DFT results

compound & case & theory & remark & result \\
\hline
Pca2_1 Hf$_{0.5}$Zr$_{0.5}$O$_2$(111) ferroelectric capacitor with Ir(111) electrodes under short-circuit boundary conditions & 6 cation planes thick, ordered alloy, fcc Ir strained to fit the film, abrupt single-domain model, polarization counted from cubic fluorite, with 1 O removed for each outermost cation at its top interface, polarized away from the top interface, planes counted from the interface that the polarization points away from & r2SCAN+rVV10 & not checked against measurements & out-of-plane polar cation-anion offset in cation plane 2 0.20 Å; out-of-plane polar cation-anion offset in cation plane 3 0.20 Å; out-of-plane polar cation-anion offset in cation plane 4 0.20 Å; out-of-plane polar cation-anion offset in cation plane 5 0.19 Å; out-of-plane polar cation-anion offset in cation plane 6 0.26 Å \\
a shorted capacitor of polar (Pca21) Hf0.5Zr0.5O2 (001) between N-ended TiN(111) electrodes & 8 cation planes thick, ordered alloy, rock-salt TiN strained to fit the film, abrupt single-domain model, polarization counted from cubic fluorite, with 1/2 O added for each outermost cation at its top interface, polarized toward the top interface, planes counted from the interface that the polarization points away from & r2SCAN+rVV10 & not checked against measurements; an electrode reconstructed & out-of-plane polar cation-anion offset in cation plane 2 0.30 Å; out-of-plane polar cation-anion offset in cation plane 3 0.31 Å; out-of-plane polar cation-anion offset in cation plane 4 0.31 Å; out-of-plane polar cation-anion offset in cation plane 5 0.31 Å; out-of-plane polar cation-anion offset in cation plane 6 0.31 Å; out-of-plane polar cation-anion offset in cation plane 7 0.33 Å \\
orthorhombic (Pca2_1) HfO$_2$(001) ferroelectric capacitor with Ti-terminated TiN(111) electrodes at zero bias & 8 cation planes thick, rock-salt TiN strained to fit the film, abrupt single-domain model, polarization counted from cubic fluorite, with 1/2 O removed and 1/2 F added for each outermost cation at its top interface, polarized away from the top interface, planes counted from the interface that the polarization points away from & r2SCAN+rVV10 & not checked against measurements & out-of-plane polar cation-anion offset in cation plane 2 0.27 Å; out-of-plane polar cation-anion offset in cation plane 3 0.28 Å; out-of-plane polar cation-anion offset in cation plane 4 0.28 Å; out-of-plane polar cation-anion offset in cation plane 5 0.29 Å; out-of-plane polar cation-anion offset in cation plane 6 0.29 Å; out-of-plane polar cation-anion offset in cation plane 7 0.29 Å \\